Formula & Symmetry & Theory & Remark & InAlSb$_2$–InGaSb$_2$ mixing energy (P$\bar{4}$m2 endmembers as reference) [meV per atom] \\
\hline
In$_2$AlGaSb$_4$ & I$\bar{4}$2m, tetragonal & r2SCAN & doubtful: it includes the strain energy of another functional's geometry & 0.978 \\
In$_4$AlGa$_3$Sb$_8$ & I$\bar{4}$m2, tetragonal & PBEsol & - & 0.592 \\